Computed values

Compound  Space group  System  Theory  Result
potassium metagallate  I-42d, #122  -  PBEsol  minimum optical phonon frequency ω<sub>min</sub> at the Γ point (imaginary modes negative) 101.1 cm⁻¹; ⟨ε<sub>∞</sub>⟩ 3.184; direction-averaged n(0) 1.784; birefringence (n<sub>e</sub> − n<sub>o</sub>) -0.024
Ba<sub>2</sub>Au<sub>3</sub>Ga  Pmm2, #25  -  PET-MAD-S 1.6 (machine-learned potential)  minimum optical phonon frequency ω<sub>min</sub> at the Γ point (imaginary modes negative) 46.00 cm⁻¹
YIn4N5  I-4m2  -  PBEsol  minimum optical phonon frequency ω<sub>min</sub> at the Γ point (imaginary modes negative) 68.36 cm⁻¹
SrAg5  P6/mmm  on the lattice of SrMg5  vdW-DF2  minimum optical phonon frequency ω<sub>min</sub> at the Γ point (imaginary modes negative) 25.12 cm⁻¹
Ba2LaBiO6  C2/m  -4.5% uniaxial strain along [010], other dimensions held  r2SCAN  minimum optical phonon frequency ω<sub>min</sub> at the Γ point (imaginary modes negative) 36.66 cm⁻¹
Cu3PSe4  P-43m  -0.5% biaxial strain in the (001) plane  SevenNet-l3i5 (machine-learned potential)  minimum optical phonon frequency ω<sub>min</sub> at the Γ point (imaginary modes negative) 37.28 cm⁻¹
ZrGeSb  P4/nmm, #129  -  r2SCAN  minimum optical phonon frequency ω<sub>min</sub> at the Γ point (imaginary modes negative) 96.99 cm⁻¹
Ta<sub>2</sub>TiWC<sub>3</sub>  R3m, #160  -  PET-OMat-S (machine-learned potential)  minimum optical phonon frequency ω<sub>min</sub> at the Γ point (imaginary modes negative) 44.38 cm⁻¹
SrCaI4  P2/m  +2% biaxial strain in the (100) plane  r²SCAN+D3(BJ)  minimum optical phonon frequency ω<sub>min</sub> at the Γ point (imaginary modes negative) 35.71 cm⁻¹
Cs<sub>2</sub>PbBr<sub>4</sub>  C2/m, #12  -  r2SCAN  minimum optical phonon frequency ω<sub>min</sub> at the Γ point (imaginary modes negative) 34.32 cm⁻¹; ⟨ε<sub>∞</sub>⟩ 3.350; direction-averaged n(0) 1.830
Ca<sub>2</sub>LaP<sub>2</sub>  R-3m, #166  -  r²SCAN+D3(BJ)  minimum optical phonon frequency ω<sub>min</sub> at the Γ point (imaginary modes negative) 99.40 cm⁻¹
LiLa<sub>2</sub>AuO<sub>2</sub>Te<sub>2</sub>  P-4m2, #115  +1.5% biaxial strain in (001), no Poisson relaxation  PBEsol  minimum optical phonon frequency ω<sub>min</sub> at the Γ point (imaginary modes negative) 35.36 cm⁻¹
Rh2NiSb  I4/mmm  -  HISS  minimum optical phonon frequency ω<sub>min</sub> at the Γ point (imaginary modes negative) 160.5 cm⁻¹
GeSn<sub>2</sub>  P3m1, #156  -  PET-OMat-S (machine-learned potential)  minimum optical phonon frequency ω<sub>min</sub> at the Γ point (imaginary modes negative) 24.67 cm⁻¹
scandium orthoaluminate  Pmc2<sub>1</sub>, #26  -  PET-OMat-S (machine-learned potential)  minimum optical phonon frequency ω<sub>min</sub> at the Γ point (imaginary modes negative) 118.4 cm⁻¹
Tl<sub>3</sub>H<sub>2</sub>F  I4/mmm, #139  -  SevenNet-0 (machine-learned potential)  minimum optical phonon frequency ω<sub>min</sub> at the Γ point (imaginary modes negative) -471.5 cm⁻¹
carbon bisulfide  R-3c, #167  at 4 gigapascals  LDA  minimum optical phonon frequency ω<sub>min</sub> at the Γ point (imaginary modes negative) 27.83 cm⁻¹
Pb<sub>3</sub>SnS<sub>2</sub>Se<sub>2</sub>  Cmmm, #65  -  r2SCAN  minimum optical phonon frequency ω<sub>min</sub> at the Γ point (imaginary modes negative) -98.65 cm⁻¹
ZrMoN  P4/nmm, #129  at 16 gigapascals  MACE-MPA-0 (machine-learned potential)  minimum optical phonon frequency ω<sub>min</sub> at the Γ point (imaginary modes negative) 140.8 cm⁻¹
Ga2Al2N3As  P3m1  +3% biaxial strain in the (0001) plane, other dimensions held  r2SCAN  minimum optical phonon frequency ω<sub>min</sub> at the Γ point (imaginary modes negative) 72.16 cm⁻¹
KInO<sub>2</sub>  P6<sub>3</sub>/mmc, #194  -  PBEsol  minimum optical phonon frequency ω<sub>min</sub> at the Γ point (imaginary modes negative) 53.01 cm⁻¹; average lattice thermal conductivity at 300 K 8.943 W/mK; κ<sub>L</sub> perpendicular to c at 300 K 10.91 W/mK; isotopically pure lattice thermal conductivity κ<sub>pure</sub> at 300 K, averaged over x, y and z 9.006 W/mK; ⟨ε<sub>∞</sub>⟩ 3.930; direction-averaged n(0) 1.982
HfPtNiCu  Pmmm  -  PBEsol  minimum optical phonon frequency ω<sub>min</sub> at the Γ point (imaginary modes negative) 110.4 cm⁻¹; electron-phonon coupling constant λ 0.410; electronic mean free path at T = 300 K 4.352 nm
Rb<sub>2</sub>PtSe<sub>2</sub>  Immm, #71  -  r2SCAN  minimum optical phonon frequency ω<sub>min</sub> at the Γ point (imaginary modes negative) 54.05 cm⁻¹; ⟨ε<sub>∞</sub>⟩ 5.365; direction-averaged n(0) 2.316
CdZn<sub>2</sub>S<sub>2</sub>Te  P3m1, #156  -  PBEsol  minimum optical phonon frequency ω<sub>min</sub> at the Γ point (imaginary modes negative) 42.42 cm⁻¹; average lattice thermal conductivity at 300 K 8.364 W/mK; κ<sub>L</sub> perpendicular to c at 300 K 8.588 W/mK; κ<sub>L</sub>,c(300 K) 7.917 W/mK; isotopically pure lattice thermal conductivity κ<sub>pure</sub> at 300 K, averaged over x, y and z 8.658 W/mK